Simulation summary

Calculations on NbWMo2S8 (Pmm2) (-2% biaxial strain in the (010) plane) with r2SCAN yield an average DOS within approximately ±0.4 eV of the Fermi level of 0.218 states/eV per atom.